Computed values

[HSE03] La3Zn2Si (space group P4/mmm): calculated band gap = 0.00 eV